## reaction Rh(acac)(cod)* + O* → Rh(cyclo[CH2CH2CHCHCH2CHCHCH])(acac)* + OH* on Rh(111) precovered with 5.1 O per nm², 1.57 nm² cell, acac: acetylacetonate, cod: 1,5-cyclooctadiene
rev-vdW-DF2 results
remark: this method missed its lab check on clean surfaces' barriers
activation energy E_a (reference: reactants adsorbed separately): 1.23 eV

## conversion of adsorbed CH₂C(O)CHC(CH₂)O and adsorbed oxygen into adsorbed CH₂C(O)CHC(CH)O and adsorbed OH on Pt(111)
rev-vdW-DF2 results
remark: this method missed its lab check
activation energy E_a (reference: reactants adsorbed separately): 1.61 eV

## RuF₅* + AlCl₂* → RuF₄* + AlCl₂F* step on the (110) surface of RuAl with mixed Al/Ru termination
RPBE//rev-vdW-DF2 results
activation energy E_a (reference: reactants adsorbed separately): 0.43 eV

## reaction Ru(EtCp)2* + O* → Ru(EtCp)* + cyclo[C(CH2CH3)(O)CHCHCHCH]* on Ru(0001) precovered with 7.5 O per nm², 1.59 nm² cell
r²SCAN+rVV10//rev-vdW-DF2 results
remark: the same calculation in rev-vdW-DF2 missed its lab check on clean surfaces' barriers; the path may rise further; only an estimate, as no saddle converged
activation energy E_a (reference: reactants adsorbed separately): 1.41 eV

## reaction Ir(acac)3* + O* → Ir(CH3C(O)CC(CH3)O)(acac)2* + OH* on Ir(211) precovered with 5.5 O per nm², 1.82 nm² cell, acac: acetylacetonate
optB88-vdW//rev-vdW-DF2 results
remark: the same calculation in rev-vdW-DF2 missed its lab check on clean surfaces' barriers; the layer rearranges into a higher form than its reference, and a lower one may exist; the search may have missed a lower arrangement of the layer
activation energy E_a (reference: reactants adsorbed separately): 1.01 eV

## adsorbed SiBr + adsorbed H → adsorbed HBr + adsorbed Si over W(110)
optB88-vdW//rev-vdW-DF2 results
remark: the same calculation in rev-vdW-DF2 missed its lab check; only an estimate, as no saddle converged
activation energy E_a (reference: reactants adsorbed separately): 2.26 eV

## reaction Al(N(CH3)2)3* + ZrCpCl3* → Al(N(CH3)2)3Cl* + ZrCpCl2* on Al-terminated D023-ZrAl3(110)
optB88-vdW//rev-vdW-DF2 results
remark: the same calculation in rev-vdW-DF2 missed its lab check
activation energy E_a (reference: reactants adsorbed separately): 1.10 eV